Simulation summary

We ran r²SCAN on I bound to the Al vacancy in OsAl (space group Pm-3m) (iodine with 8 Os and 6 Al in its coordination shell) and found that its lowest of the three local vibrational mode energies of I (host atoms fixed) is 24 meV, its ħω_2 of I in the frozen host (ω1 ≤ ω2 ≤ ω3) is 24 meV and its highest vibrational mode energy ħω of I (host atoms fixed) is 24 meV.